Simulation summary

Compound	System	Functional	Remark	Result
the reaction MoOCl4* → MoCl4* + O* on Mo(110) precovered with 10.7 Si per nm²	1.12 nm² cell	r²SCAN+rVV10//rev-vdW-DF2	the same calculation in rev-vdW-DF2 missed its lab check on clean surfaces' barriers; the surface itself rearranges; an adsorbed state may be short-lived; it may split as it lands; a ligand has nearly left the adsorbed molecule	activation barrier from the adsorbed reactant 0.35 eV
SiCl₂(ads) → SiCl(ads) + Cl(ads) on the Ru(0001) surface	-	rev-vdW-DF2	this method missed its lab check	activation barrier from the adsorbed reactant 0.09 eV; energy of the transition state relative to the gas-phase reactant -3.27 eV
reaction AlH2(acac)* → AlH2* + acac* on Al-terminated RuAl(100)	acac: acetylacetonate	optB88-vdW//rev-vdW-DF2	the same calculation in rev-vdW-DF2 missed its lab check; an earlier saddle may be higher	activation barrier from the adsorbed reactant 1.51 eV; energy of the transition state relative to the gas-phase reactant -1.49 eV
reaction Rh(EtCp)(chd)* → Rh(cyclo[CH2CHCHCHCHCH])(EtCp)* + H* on Rh(111)	chd: 1,3-cyclohexadiene	RPBE//rev-vdW-DF2	the reactant is unbound in this method, so this means little	activation barrier from the adsorbed reactant 0.61 eV
reaction cyclo[CH(SiCl)CHCHCHCH]* → (Cp)* + SiCl* on Si/Ti-terminated C54-TiSi2(131) (axes a < b < c)	-	r²SCAN+rVV10//rev-vdW-DF2	the same calculation in rev-vdW-DF2 missed its lab check; an earlier saddle may be higher	activation barrier from the adsorbed reactant 0.29 eV
splitting of chemisorbed SiBr₂I₂ into adsorbed SiBr₂I and an iodine adatom on Si-terminated MoSi₂(112) with the tetragonal structure	-	rev-vdW-DF2	this method missed its lab check; an adsorbate has partly split	activation barrier from the adsorbed reactant 0.55 eV